Calculated properties

Hf2Cd (I4/mmm), (001) surface, 20.6 Å film / DFT (LDA) (remark: doubtful: it includes the strain energy of another functional's geometry) / surface energy 2.74 J/m2
In2GaP2As (Imm2), (010) surface, 12.2 Å film / DFT (LDA) / surface energy 0.81 J/m2
B3 AlAs (110), 12.2 Å film / DFT-PBEsol (remark: doubtful: it includes the strain energy of another functional's geometry) / surface energy 0.81 J/m2
trigonal AlBi₂Ga (112̄0) (P3m1, no. 156), 4.5 Å film / DFT (r2SCAN) / surface energy 0.35 J/m2
tetragonal BaO2 (I4/mmm), (001) surface, 6.8 Å film / MACE-MPA-0 (machine-learned potential) / surface energy 0.37 J/m2
trigonal PSn (112̄0) (P3̄m1, no. 164), 4.2 Å film / DFT (LDA) (remark: doubtful: it includes the strain energy of another functional's geometry) / surface energy 0.62 J/m2
cubic CNb (110) (F4̄3m, no. 216), 8.5 Å film / DFT (LDA) (remark: doubtful: it includes the strain energy of another functional's geometry) / surface energy 2.32 J/m2; vs measured: CNb (Fm-3m): mean surface energy = 2.35 J/m²
monoclinic HfO₄Ti (001) (P2/c, no. 13), 5.1 Å film / DFT (r2SCAN) (remark: doubtful: it includes the strain energy of another functional's geometry) / surface energy 1.24 J/m2